When a fluorine interstitial adjacent to a scandium dopant on a silicon site (F_i–Sc_Si) in 4H-carborundum (4H polytype, charge -1, spin 1/2, on the quasi-cubic site of Si, about C1 symmetry, nucleus: C with 3 Si at 1.81 to 1.92 Å and 1 Sc at 2.26 Å, with the most spin) is calculated with PBEsol on HSE06 geometries (remark: this charge is never the stable one), the isotropic ¹³C hyperfine coupling constant is 39.4 MHz, the dipolar ¹³C hyperfine coupling constant T (A∥ = a_iso + 2T) is 40.9 MHz and the local spin population from Voronoi analysis is 0.437 electrons.